DFT results

When a neutral gallium-on-indium antisite (Ga_In) (site 3 of 3) in Ga5In3Se6S2 (P3m1) (48-atom cell, from the pure elements) is calculated with r²SCAN+D3(BJ), the defect formation energy is -0.21 eV.